{"compound": "tetragonal NbV₄Fe₅", "space_group": "P4/mmm, No. 123", "system": "(110) face, 7.9 Å film", "method": "r2SCAN meta-GGA", "remark": "doubtful", "calculated band gap [eV]": 0.00}
{"compound": "Co6Ni7Cu", "space_group": "P3m1", "system": "Zn substituting for Co (site 1 of 6), 16.7% Zn", "method": "r2SCAN meta-GGA", "lattice constant a [Å]": 2.483, "lattice constant c [Å]": 28.33, "mean distance from the doped site to its 12 nearest neighbours [Å]": 2.503, "change in volume per atom [%]": 1.316}
{"compound": "tetragonal CaAu₂Ge₂", "space_group": "I4/mmm, No. 139", "system": "neutral H interstitial, 25-atom cell", "method": "HSEsol", "density of states within about 0.4 eV of the Fermi level [states/eV per atom]": 0.256}
{"compound": "hexagonal SrCuSb", "space_group": "P6₃/mmc, No. 194", "system": "(11-20) face, 8.9 Å film", "method": "DFT (PBEsol)", "calculated smallest direct gap [eV]": 0.793}
{"compound": "monoclinic Sb₄ScBi₃Se₆Te₆", "space_group": "Pm, No. 6", "method": "r²SCAN+D3(BJ)", "mean distance from Sc to its 6 nearest neighbours [Å]": 2.856, "mean distance from Bi to its 6 nearest neighbours [Å]": 2.994}
{"compound": "Fe2NiAs", "space_group": "I4/mmm", "system": "Sn substituting for As, 1 in 9", "method": "PBEsol+DMFT", "largest lasting moment of a d shell in the paramagnet [μB]": 2.092, "largest instantaneous moment of a d shell [μB]": 2.476}
{"compound": "In₂Ga₂S₃Se", "system": "sheet", "method": "DFT-LDA", "remark": "doubtful", "electron affinity [eV]": 4.72}
{"compound": "rhombohedral Pt₃Cu₂", "space_group": "R-3m, No. 166", "system": "(10-11) face, 9.4 Å film", "method": "DFT-LDA", "work function [eV]": 5.48}
{"compound": "monoclinic Al₂O₃", "space_group": "Cm, No. 8", "system": "neutral Al-site vacancy, 30-atom cell", "measured": "undoped Al2O3 (phase not stated): band gap 8.8 eV", "method": "DFT-LDA", "calculated widest gap near the Fermi level [eV]": 4.069, "calculated gap between filled and empty levels [eV]": 0.020}
{"compound": "Mo3S5Te", "space_group": "Cm", "system": "sheet, 2 layers", "method": "HSE06+D3", "calculated smallest direct gap [eV]": 1.385}
{"compound": "orthorhombic VFePt₂", "space_group": "Pmmn, No. 59", "method": "DFT (PBEsol)", "remark": "doubtful", "lattice constant a [Å]": 4.297, "lattice constant b [Å]": 5.338, "lattice constant c [Å]": 4.689, "density [g/cm³]": 15.35, "mean distance to the nearest neighbour [Å]": 2.625, "shortest distance between two atoms [Å]": 2.622}
{"compound": "Cu2NiAl3", "space_group": "P4/mmm", "method": "r2SCAN meta-GGA", "density [g/cm³]": 5.925, "mean distance to the nearest neighbour [Å]": 2.512}
{"compound": "trigonal Be₆Cd₂Zn₄Te₁₁Br", "space_group": "P3m1, No. 156", "system": "far pair", "method": "r2SCAN meta-GGA", "interaction energy of the pair (negative for attraction) [eV]": -1.680}
{"compound": "monoclinic PtPd₂Au", "space_group": "C2/m, No. 12", "method": "TM", "density of states within about 0.4 eV of the Fermi level [states/eV per atom]": 1.270}
{"compound": "Pd₈AgZn₂", "system": "(010) film, about 10 Å thick (on the ordered crystal's own axes)", "method": "DFT (PBEsol)", "density of states within about 0.2 eV of the Fermi level [states/eV per atom]": 1.102}
{"compound": "tetragonal Fe₃Co₂Pd", "space_group": "P4/mmm, No. 123", "method": "EAM (force field)", "remark": "doubtful: it relaxed to a cell whose proportions differ from the given one's by over 8%", "shear modulus (Hill average) [GPa]": 60.49, "Young's modulus (Hill average) [GPa]": 163.3, "elastic constant C11 [GPa]": 220.8, "elastic constant C12 [GPa]": 167.9, "elastic constant C13 [GPa]": 165.7, "elastic constant C33 [GPa]": 195.2}